We ran DFT-LDA on tetragonal Ta2V (space group I4/mmm, no. 139) and found that its calculated band gap is 0.00 eV.

When orthorhombic ordered Ba0.75Ca0.25Te (space group Cmmm, no. 65) ((001) in-plane biaxial strain of +1%) is calculated with GGA-PBEsol, the calculated band gap is 1.38 eV.